First-principles data

| Crystal | Symmetry | Theory | Result |
|---|---|---|---|
| SrCu2Ga | R-3m | r2SCAN | rms thermal displacement of Sr atoms parallel to c at 298 K 0.108 angstrom; u_rms of Sr perpendicular to c at 298 K 0.123 angstrom; rms thermal displacement of Cu atoms parallel to c at 298 K 0.120 angstrom; u_rms of Cu perpendicular to c at 298 K 0.088 angstrom; rms thermal displacement of Ga atoms parallel to c at 298 K 0.160 angstrom; u_rms of Ga perpendicular to c at 298 K 0.081 angstrom |
| Mn2Ru(CN)6 | P-31m | r2SCAN | rms thermal displacement of Mn atoms parallel to c at 298 K 0.099 angstrom; u_rms of Mn perpendicular to c at 298 K 0.097 angstrom; rms thermal displacement of Ru atoms parallel to c at 298 K 0.070 angstrom; u_rms of Ru perpendicular to c at 298 K 0.085 angstrom; rms thermal displacement of C atoms parallel to c at 298 K 0.092 angstrom; u_rms of C perpendicular to c at 298 K 0.102 angstrom |
| Y2Te4O11 | C2/c | r2SCAN | square root of the a-axis mean-square displacement of O at 298 K 0.093 angstrom; rms vibrational amplitude of O in the b direction at 298 K 0.098 angstrom; rms thermal displacement of O atoms parallel to c at 298 K 0.105 angstrom |
| CdC2O4 | P21/c | r2SCAN | square root of the a-axis mean-square displacement of O at 298 K 0.120 angstrom; rms vibrational amplitude of O in the b direction at 298 K 0.122 angstrom; rms thermal displacement of O atoms parallel to c at 298 K 0.128 angstrom |
| MgAlF5·2H2O | Imma | r2SCAN | square root of the a-axis mean-square displacement of O at 298 K 0.113 angstrom; rms vibrational amplitude of O in the b direction at 298 K 0.164 angstrom; rms thermal displacement of O atoms parallel to c at 298 K 0.102 angstrom; square root of the a-axis mean-square displacement of H at 298 K 0.151 angstrom; rms vibrational amplitude of H in the b direction at 298 K 0.232 angstrom; rms thermal displacement of H atoms parallel to c at 298 K 0.171 angstrom |
| PdSe | P42/m | r2SCAN | rms thermal displacement of Pd atoms parallel to c at 298 K 0.088 angstrom; u_rms of Pd perpendicular to c at 298 K 0.091 angstrom; rms thermal displacement of Se atoms parallel to c at 298 K 0.081 angstrom; u_rms of Se perpendicular to c at 298 K 0.085 angstrom |
| Ba7Pt(BO3)6 | R-3 | r2SCAN | rms thermal displacement of Ba atoms parallel to c at 298 K 0.096 angstrom; u_rms of Ba perpendicular to c at 298 K 0.099 angstrom; rms thermal displacement of Pt atoms parallel to c at 298 K 0.061 angstrom; u_rms of Pt perpendicular to c at 298 K 0.071 angstrom; rms thermal displacement of B atoms parallel to c at 298 K 0.084 angstrom; u_rms of B perpendicular to c at 298 K 0.089 angstrom |
| Ba3ZnRu2O9 | P-3m1 | r2SCAN | rms thermal displacement of Ba atoms parallel to c at 298 K 0.073 angstrom; u_rms of Ba perpendicular to c at 298 K 0.073 angstrom; rms thermal displacement of Zn atoms parallel to c at 298 K 0.077 angstrom; u_rms of Zn perpendicular to c at 298 K 0.079 angstrom; rms thermal displacement of Ru atoms parallel to c at 298 K 0.052 angstrom; u_rms of Ru perpendicular to c at 298 K 0.054 angstrom |
| AgTa3O8 | Ibam | r2SCAN | square root of the a-axis mean-square displacement of O at 298 K 0.079 angstrom; rms vibrational amplitude of O in the b direction at 298 K 0.080 angstrom; rms thermal displacement of O atoms parallel to c at 298 K 0.077 angstrom |
| CrSbO4 | Cmmm | r²SCAN+U | square root of the a-axis mean-square displacement of O at 298 K 0.072 angstrom; rms vibrational amplitude of O in the b direction at 298 K 0.075 angstrom; rms thermal displacement of O atoms parallel to c at 298 K 0.059 angstrom |
| TbNiIn2 | Cmcm | r2SCAN | square root of the a-axis mean-square displacement of Tb at 298 K 0.089 angstrom; rms vibrational amplitude of Tb in the b direction at 298 K 0.088 angstrom; rms thermal displacement of Tb atoms parallel to c at 298 K 0.089 angstrom; square root of the a-axis mean-square displacement of Ni at 298 K 0.084 angstrom; rms vibrational amplitude of Ni in the b direction at 298 K 0.099 angstrom; rms thermal displacement of Ni atoms parallel to c at 298 K 0.087 angstrom |
| MnFeSbO6 | P42nm | r²SCAN+U | rms thermal displacement of O atoms parallel to c at 298 K 0.061 angstrom; u_rms of O perpendicular to c at 298 K 0.073 angstrom |
| BiZn2ScO6 | R3 | r2SCAN | rms thermal displacement of O atoms parallel to c at 298 K 0.091 angstrom; u_rms of O perpendicular to c at 298 K 0.079 angstrom |
| YbCoGe2 | Cmcm | r2SCAN | square root of the a-axis mean-square displacement of Yb at 298 K 0.093 angstrom; rms vibrational amplitude of Yb in the b direction at 298 K 0.092 angstrom; rms thermal displacement of Yb atoms parallel to c at 298 K 0.092 angstrom; square root of the a-axis mean-square displacement of Co at 298 K 0.100 angstrom; rms vibrational amplitude of Co in the b direction at 298 K 0.086 angstrom; rms thermal displacement of Co atoms parallel to c at 298 K 0.094 angstrom |
| Cr4OF11 | C2 | r²SCAN+U | square root of the a-axis mean-square displacement of Cr at 298 K 0.063 angstrom; rms vibrational amplitude of Cr in the b direction at 298 K 0.066 angstrom; rms thermal displacement of Cr atoms parallel to c at 298 K 0.067 angstrom; square root of the a-axis mean-square displacement of O at 298 K 0.083 angstrom; rms vibrational amplitude of O in the b direction at 298 K 0.083 angstrom; rms thermal displacement of O atoms parallel to c at 298 K 0.088 angstrom |
| YMg2Cu9 | P63/mmc | r2SCAN | rms thermal displacement of Y atoms parallel to c at 298 K 0.104 angstrom; u_rms of Y perpendicular to c at 298 K 0.085 angstrom; rms thermal displacement of Mg atoms parallel to c at 298 K 0.097 angstrom; u_rms of Mg perpendicular to c at 298 K 0.097 angstrom; rms thermal displacement of Cu atoms parallel to c at 298 K 0.081 angstrom; u_rms of Cu perpendicular to c at 298 K 0.090 angstrom |
| Rb2AgBr3 | Pnma | r²SCAN+rVV10 | square root of the a-axis mean-square displacement of Rb at 298 K 0.171 angstrom; rms vibrational amplitude of Rb in the b direction at 298 K 0.162 angstrom; rms thermal displacement of Rb atoms parallel to c at 298 K 0.170 angstrom; square root of the a-axis mean-square displacement of Ag at 298 K 0.187 angstrom; rms vibrational amplitude of Ag in the b direction at 298 K 0.186 angstrom; rms thermal displacement of Ag atoms parallel to c at 298 K 0.192 angstrom |
| Ag6TaVS8 | P-4m2 | r²SCAN+rVV10 | rms thermal displacement of S atoms parallel to c at 298 K 0.149 angstrom; u_rms of S perpendicular to c at 298 K 0.150 angstrom |
| Li2Sr6Cr2ON8 | P-1 | r2SCAN | square root of the a-axis mean-square displacement of N at 298 K 0.093 angstrom; rms vibrational amplitude of N in the b direction at 298 K 0.087 angstrom; rms thermal displacement of N atoms parallel to c at 298 K 0.092 angstrom |
| kesterite Cu2BeSnSe4 | - | r2SCAN | rms thermal displacement of Se atoms parallel to c at 298 K 0.096 angstrom; u_rms of Se perpendicular to c at 298 K 0.095 angstrom |
| Y2GeO4(CO3) | P-1 | r2SCAN | square root of the a-axis mean-square displacement of Y at 298 K 0.073 angstrom; rms vibrational amplitude of Y in the b direction at 298 K 0.077 angstrom; rms thermal displacement of Y atoms parallel to c at 298 K 0.068 angstrom; square root of the a-axis mean-square displacement of Ge at 298 K 0.060 angstrom; rms vibrational amplitude of Ge in the b direction at 298 K 0.063 angstrom; rms thermal displacement of Ge atoms parallel to c at 298 K 0.065 angstrom |
| Mg(OH)F | Pnma | r2SCAN | square root of the a-axis mean-square displacement of H at 298 K 0.185 angstrom; rms vibrational amplitude of H in the b direction at 298 K 0.180 angstrom; rms thermal displacement of H atoms parallel to c at 298 K 0.106 angstrom; square root of the a-axis mean-square displacement of F at 298 K 0.091 angstrom; rms vibrational amplitude of F in the b direction at 298 K 0.089 angstrom; rms thermal displacement of F atoms parallel to c at 298 K 0.098 angstrom |
| Na5NpO6 | C2/m | r2SCAN | square root of the a-axis mean-square displacement of Na at 298 K 0.138 angstrom; rms vibrational amplitude of Na in the b direction at 298 K 0.105 angstrom; rms thermal displacement of Na atoms parallel to c at 298 K 0.138 angstrom; square root of the a-axis mean-square displacement of Np at 298 K 0.068 angstrom; rms vibrational amplitude of Np in the b direction at 298 K 0.066 angstrom; rms thermal displacement of Np atoms parallel to c at 298 K 0.071 angstrom |
| In2AlCrO6 | R3 | r²SCAN+U | rms thermal displacement of O atoms parallel to c at 298 K 0.072 angstrom; u_rms of O perpendicular to c at 298 K 0.065 angstrom |